Calculations on gaseous LaH(OiPr)2⁺ (doublet, rearranged, cation of: hydridodiisopropoxolanthanum) with ωB97X-D3(BJ) yield a shortest La–H distance of 3.145 Å and a shortest La–O distance of 2.077 Å.